Simulation summary

According to transition-state theory on HSE06-D3(BJ)//r2SCAN+rVV10, the reaction Zn-O-H* + InMe3 → Zn-O-InMe2* + CH4 (next cycle's ligand exchange; following O-H* + ZnMe2 → O-ZnMe* + CH4 and then O-ZnMe* + H2O → O-Zn(OH)* + CH4; the grafted Zn is bonded to one O and one OH of the surface) on α-cristobalite SiO2(101) with a single-silanol density of 4.9 nm⁻² (calculated in a cell of 1.63 square nanometers) (remark: r2SCAN+rVV10 missed its lab check on barriers; a lower path may exist) has a log10 of the rate of crossing the barrier in s⁻¹ (from the gas at 1 Torr, per free site, 200 °C) of 2.3, a log10 of the rate of crossing the barrier in s⁻¹ (from the gas at 1 Torr, per free site, 300 °C) of 2.1, a log10 of the rate of crossing the barrier in s⁻¹ (from the gas at 1 Torr, per free site, 400 °C) of 1.9, a log10 of the rate constant of crossing the barrier in s⁻¹ (from the adsorbed state, 100 °C) of 1.0, a log10 of the rate constant of crossing the barrier in s⁻¹ (from the adsorbed state, 200 °C) of 3.5 and a log10 of the rate constant of crossing the barrier in s⁻¹ (from the adsorbed state, 300 °C) of 5.1.